Calculated properties

Ba₃HfTiMnO₉ (P3m1, no. 156) by rMS-RPBEl (remark: doubtful) -> CBM effective mass 0.82 mₑ
Sn2S3Se (Cm), sheet, 2 layers by LDA (remark: doubtful) -> CBM effective mass 0.36 mₑ
NaAg₃ZrSe₂S₂ (Cmm2, no. 35) by PBEsol -> CBM effective mass 0.28 mₑ
RbAgHgTe₂ (C2/m, no. 12) by r2SCAN (remark: doubtful) -> CBM effective mass 0.14 mₑ